First-principles data

Formula	Functional	Shortest bond from adsorbate Al to surface Ta [Å]	Shortest bond from adsorbate Al to surface Al [Å]	Shortest bond from adsorbate I to surface Al [Å]	Longest Al-I bond length within the adsorbate [Å]
AlI3* on Al-terminated Al3Ta(110)	rev-vdW-DF2	2.68	2.93	2.92	2.74